Compound	Case	Functional	Remark	Eb (C_O[-2] + Sn_Hf[-2] -> (C_O–Sn_Hf)[-4], positive means attraction) [eV]
monoclinic hafnium(IV) oxide	carbon–tin complex (C_O–Sn_Hf)	HSE06	some electrons of C_O–Sn_Hf(-4) may be the host's own	-1.11